Calculated properties

trigonal barium nitride Ba₃N [P-31m], neutral nitrogen monovacancy, 24-atom cell; LDA; DOS within ~0.4 eV of E_F 0.837 states/eV per atom
trigonal NbSi₃C₄ [P3m1]; revPBE; DOS within ~0.4 eV of E_F 0.308 states/eV per atom
SnGeSe4 [P-3m1], neutral Se-on-Ge antisite, 24-atom cell; PBE+D3(BJ); DOS within ~0.4 eV of E_F 0.191 states/eV per atom
ReTiMo2Te8 [Pmm2], neutral Te vacancy (next to 2 Mo and 1 Re), 24-atom cell; rVV10; DOS within ~0.4 eV of E_F 0.635 states/eV per atom